tetragonal MgZn$_4$S$_5$ (I$\bar{4}$) by LDA -> Debye temperature from elastic constants 343.6 K
orthorhombic AlIn$_2$N$_3$ (Imm2) by PET-OMAD-S (machine-learned potential) -> Debye temperature from elastic constants 460.4 K
tetragonal TiCu$_2$Al (P4mm) by GGA-PBEsol -> Debye temperature from elastic constants 385.1 K
CaYPd2 (P4/mmm) by HSE -> Debye temperature from elastic constants 243.0 K
tetragonal Mg$_2$ZnSeTe$_2$ (I$\bar{4}$m2) by GGA-PBEsol -> Debye temperature from elastic constants 211.4 K
tetragonal ScGa$_4$N$_5$ (I$\bar{4}$m2) by GGA-PBEsol -> Debye temperature from elastic constants 537.9 K
orthorhombic NbInSn (Cmcm) by GGA-PBEsol -> Debye temperature from elastic constants 325.7 K
tetragonal Mg$_2$CdZnTe$_4$ (I$\bar{4}$) by GGA-PBEsol -> Debye temperature from elastic constants 182.7 K
trigonal MgCu$_2$Se$_2$ (P$\bar{3}$m1) by GAM -> Debye temperature from elastic constants 267.1 K
RbAlSe2 (R-3m) by BEEF-vdW -> Debye temperature from elastic constants 255.7 K
monoclinic AgGeSiP$_3$ (Cm) by GGA-PBEsol -> Debye temperature from elastic constants 360.6 K
LaBr2I (Cmcm) by HSE (remark: doubtful: it relaxed to a cell whose proportions differ from the given one's by over 8%) -> Debye temperature from elastic constants 104.9 K
tetragonal Sr$_2$SeH$_2$ (I4/mmm) by GGA-PBEsol -> Debye temperature from elastic constants 289.6 K
hexagonal KLuO$_2$ (P6$_3$/mmc) by GGA-PBEsol -> Debye temperature from elastic constants 385.9 K
orthorhombic WZr$_2$TiN$_4$ (Pmm2) by GGA-PBEsol -> Debye temperature from elastic constants 638.2 K
orthorhombic Ta$_2$AlSn$_3$ (Fmm2) by PET-OMat-S (machine-learned potential) -> Debye temperature from elastic constants 249.7 K
tetragonal BaSnN$_2$ (I$\bar{4}$2d) by GGA-PBEsol -> Debye temperature from elastic constants 284.0 K
orthorhombic NbWAl (Fmm2) by GGA-PBEsol -> Debye temperature from elastic constants 394.4 K
orthorhombic AgHg$_2$BSe$_4$ (Pmn2$_1$) by GGA-PBEsol -> Debye temperature from elastic constants 186.4 K
monoclinic Cs$_2$Na$_3$AgF$_6$ (C2) by GGA-PBEsol -> Debye temperature from elastic constants 236.1 K
tetragonal Ga$_2$CO (I$\bar{4}$2d) by GGA-PBEsol -> Debye temperature from elastic constants 525.5 K
monoclinic In$_2$BNP$_2$ (Cm) by GGA-PBEsol -> Debye temperature from elastic constants 408.8 K
tetragonal CuMg$_2$AlS$_4$ (I$\bar{4}$2m) by GGA-PBEsol -> Debye temperature from elastic constants 361.2 K
InGaNAs (Pmc21) by GGA-PBEsol -> Debye temperature from elastic constants 327.5 K
monoclinic GaAlSb$_2$ (P2/m) by GGA-PBEsol -> Debye temperature from elastic constants 249.5 K
MgGaAlSe2Te2 (P1) by GGA-PBEsol -> Debye temperature from elastic constants 209.6 K
HfPb2GeO8 (Immm) by GGA-PBEsol -> Debye temperature from elastic constants 394.3 K
Al5As4Sb (I-4m2) by GGA-PBEsol -> Debye temperature from elastic constants 354.3 K
Mg2CdZnO4 (R3m) by GGA-PBEsol -> Debye temperature from elastic constants 554.8 K
hexagonal HfAl$_2$ (P6/mmm) by r²SCAN -> Debye temperature from elastic constants 399.4 K
orthorhombic Ge$_3$SiO$_8$ (Pmmm) by GGA-PBEsol -> Debye temperature from elastic constants 806.9 K
orthorhombic Li$_2$TiSe$_3$ (Imm2) by GGA-PBEsol -> Debye temperature from elastic constants 166.7 K